Computed values

Formula & Space group & Method & Result \\
\hline
RbBe4(BO3)3 & Pnma & r2SCAN meta-GGA & average QTAIM atomic volume of Rb 26.5 Å³; average QTAIM atomic volume of Be 1.4 Å³; average QTAIM atomic volume of B 1.6 Å³; average QTAIM atomic volume of O 15.6 Å³ \\
Ga$_{2}$La$_{3}$ & P4/mbm, No. 127 & r2SCAN meta-GGA & average QTAIM atomic volume of La 29.2 Å³; average QTAIM atomic volume of Ga 30.9 Å³ \\
InAg$_{2}$F$_{5}$ & Pnma, No. 62 & r2SCAN meta-GGA & average QTAIM atomic volume of Ag 17.5 Å³; average QTAIM atomic volume of In 10.8 Å³; average QTAIM atomic volume of F 12.2 Å³ \\
Fe$_{6}$Si$_{5}$ & C2/m, No. 12 & r2SCAN meta-GGA & average QTAIM atomic volume of Fe 10.8 Å³; average QTAIM atomic volume of Si 12.7 Å³ \\
ordered NiGe$_{0.25}$Si$_{0.75}$ & P2$_{1}$/m, No. 11 & r2SCAN meta-GGA & average QTAIM atomic volume of Ni 12.0 Å³; average QTAIM atomic volume of Ge 13.8 Å³; average QTAIM atomic volume of Si 12.1 Å³ \\
Ra$_{3}$Si$_{6}$O$_{9}$N$_{4}$ & P3, No. 143 & r2SCAN meta-GGA & average QTAIM atomic volume of Ra 28.4 Å³; average QTAIM atomic volume of Si 3.0 Å³; average QTAIM atomic volume of O 17.0 Å³; average QTAIM atomic volume of N 16.5 Å³ \\
Co2FeAl & P4/mmm & r2SCAN meta-GGA & average QTAIM atomic volume of Co 14.7 Å³; average QTAIM atomic volume of Fe 10.9 Å³; average QTAIM atomic volume of Al 5.2 Å³ \\
HfRh6Ga5 & Cmmm & r2SCAN meta-GGA & average QTAIM atomic volume of Hf 11.7 Å³; average QTAIM atomic volume of Rh 16.8 Å³; average QTAIM atomic volume of Ga 11.4 Å³ \\
Sn$_{2}$AgNaBr$_{6}$ & R3, No. 146 & r2SCAN+rVV10 & average QTAIM atomic volume of Na 9.4 Å³; average QTAIM atomic volume of Ag 20.8 Å³; average QTAIM atomic volume of Sn 25.1 Å³; average QTAIM atomic volume of Br 38.5 Å³ \\
rock-salt PbSe & Fm$\bar{3}$m, No. 225 & r2SCAN+rVV10 & average QTAIM atomic volume of Pb 25.7 Å³; average QTAIM atomic volume of Se 32.2 Å³ \\
Sn$_{8}$AgPd$_{2}$ & C2/m, No. 12 & r2SCAN meta-GGA & average QTAIM atomic volume of Pd 20.6 Å³; average QTAIM atomic volume of Ag 23.3 Å³; average QTAIM atomic volume of Sn 25.5 Å³ \\
Ir$_{2}$La$_{4}$Br & R$\bar{3}$m, No. 166 & r2SCAN+rVV10 & average QTAIM atomic volume of La 29.0 Å³; average QTAIM atomic volume of Ir 34.3 Å³; average QTAIM atomic volume of Br 36.7 Å³ \\
Ce4Mo4Al7C3 & P-1 & r2SCAN meta-GGA & average QTAIM atomic volume of Ce 20.7 Å³; average QTAIM atomic volume of Mo 15.9 Å³; average QTAIM atomic volume of Al 18.9 Å³; average QTAIM atomic volume of C 10.6 Å³ \\
C$_{9}$H$_{11}$Cl$_{3}$N$_{6}$Pt & P2$_{1}$/m, No. 11 & r2SCAN+rVV10 & average QTAIM atomic volume of Pt 13.5 Å³; average QTAIM atomic volume of C 11.0 Å³; average QTAIM atomic volume of N 10.9 Å³; average QTAIM atomic volume of H 5.2 Å³; average QTAIM atomic volume of Cl 29.3 Å³ \\
LuCoC$_{2}$O$_{6}$ & R$\bar{3}$, No. 148 & r2SCAN+U & average QTAIM atomic volume of Lu 12.0 Å³; average QTAIM atomic volume of Co 12.3 Å³; average QTAIM atomic volume of C 3.0 Å³; average QTAIM atomic volume of O 12.8 Å³ \\
SnAu$_{3}$La$_{2}$Ge$_{4}$ & P$\bar{4}$m2, No. 115 & r2SCAN meta-GGA & average QTAIM atomic volume of La 23.4 Å³; average QTAIM atomic volume of Au 24.7 Å³; average QTAIM atomic volume of Sn 23.7 Å³; average QTAIM atomic volume of Ge 19.2 Å³ \\
La$_{5}$Ge$_{2}$Sb & I4/mcm, No. 140 & r2SCAN meta-GGA & average QTAIM atomic volume of La 27.8 Å³; average QTAIM atomic volume of Ge 32.9 Å³; average QTAIM atomic volume of Sb 44.9 Å³ \\
GaCa$_{3}$O & Pm$\bar{3}$m, No. 221 & r2SCAN meta-GGA & average QTAIM atomic volume of Ca 14.8 Å³; average QTAIM atomic volume of Ga 48.2 Å³; average QTAIM atomic volume of O 15.9 Å³ \\
CuBa$_{2}$F$_{6}$ & I4/mmm, No. 139 & r2SCAN meta-GGA & average QTAIM atomic volume of Ba 23.0 Å³; average QTAIM atomic volume of Cu 8.4 Å³; average QTAIM atomic volume of F 13.3 Å³ \\
CrFeCoO$_{4}$ & P4$_{1}$, No. 76 & r2SCAN+U & average QTAIM atomic volume of Co 8.6 Å³; average QTAIM atomic volume of Fe 9.6 Å³; average QTAIM atomic volume of Cr 7.4 Å³; average QTAIM atomic volume of O 11.8 Å³ \\
MgO & R$\bar{3}$m, No. 166 & r2SCAN meta-GGA & average QTAIM atomic volume of Mg 4.5 Å³; average QTAIM atomic volume of O 14.2 Å³ \\
Hf4NiAs & I422 & r2SCAN meta-GGA & average QTAIM atomic volume of Hf 17.9 Å³; average QTAIM atomic volume of Ni 17.6 Å³; average QTAIM atomic volume of As 21.1 Å³ \\
RhLa$_{4}$Se$_{2}$S & P2/m, No. 10 & r2SCAN+rVV10 & average QTAIM atomic volume of La 22.9 Å³; average QTAIM atomic volume of Rh 32.2 Å³; average QTAIM atomic volume of Se 33.0 Å³; average QTAIM atomic volume of S 28.5 Å³ \\
In$_{2}$Tl$_{3}$LiI$_{6}$ & C2/m, No. 12 & r2SCAN+rVV10 & average QTAIM atomic volume of Li 4.6 Å³; average QTAIM atomic volume of Tl 33.8 Å³; average QTAIM atomic volume of In 31.4 Å³; average QTAIM atomic volume of I 49.2 Å³ \\